Calculated properties

Q: What does DFT-HSE06 give for the (101) surface of rutile MgF2 [P42/mnm] (ending in F over Mg, from the bulk band edges)?
A: The ionization energy is 10.5 eV.

Task: estimate the DFT-HSE06 result for the (001) surface of Cd2SeS [I-42d] (ending in half a plane of Cd over SeS, from the bulk band edges).
Answer: ionization energy 6.0 eV

Q: What does DFT-HSE06 give for KO12P4Sm(010) [C2/c, monoclinic] (terminated by 2 O, with 2 O beneath, from the bulk band edges) (remark: 4f levels left out)?
A: The ionization energy is 8.8 eV.

Q: What does DFT-HSE06 give for the (010) surface of Cd3Te2Se [Cc] (ending in Cd2TeSe over Cd2TeSe, from the bulk band edges)?
A: The ionization energy is 5.9 eV.

Q: What does DFT-r2SCAN give for O2Si(011) [Ibam, orthorhombic] (O-terminated, with Si beneath, from the bulk band edges)?
A: The ionization energy is 9.7 eV.
When O2Si (amorphous) is measured, the ionisation energy is 9.4 eV.

Q: What does DFT-r2SCAN give for NaTb(SO4)2·H2O(10-10) [P3121, trigonal] (O-terminated, with O and O beneath, from the bulk band edges) (remark: 4f levels left out)?
A: The ionization energy is 8.2 eV.

Task: estimate the DFT-r2SCAN result for AlB2O6Sc(01-12) [R-3, rhombohedral] (BO-terminated, with 2 O beneath, from the bulk band edges).
Answer: ionization energy 8.4 eV

Task: estimate the DFT-r2SCAN result for the (001) surface of CaMgP2O7 [P-1] (ending in 2 O over O, from the bulk band edges).
Answer: ionization energy 7.8 eV

Q: What does DFT-HSE06 give for Ga2O4Zn(110) [Imma, orthorhombic] (terminated by a half layer of Ga, with ZnGaO4 beneath, from the bulk band edges)?
A: The ionization energy is 7.3 eV.

Task: estimate the DFT-HSE06 result for AgAlSTe(11-1) [Cc, monoclinic] (Ag-terminated, with S beneath, from the bulk band edges).
Answer: ionization energy 5.8 eV

Q: What does DFT-HSE06 give for the (10-1) surface of Ca2AlMoO6 [P21/c] (ending in 2 O over O, from the bulk band edges)?
A: The ionization energy is 5.1 eV.

Task: estimate the DFT-r2SCAN result for Ba2In2O5(010) [Pmm2, orthorhombic] (terminated by a half layer of InO2, with Ba beneath, from the bulk band edges).
Answer: ionization energy 5.4 eV